{"compound": "Co substituting for Ti at the (131) twin boundary in C54 TiSi2", "system": "1.37 solute atoms per nm², with a the shortest axis and c the longest", "method": "RPBE", "remark": "not checked against measurements", "segregation energy from the same sort of site in bulk TiSi2 (negative if bound) (most stable site) [eV]": -0.68}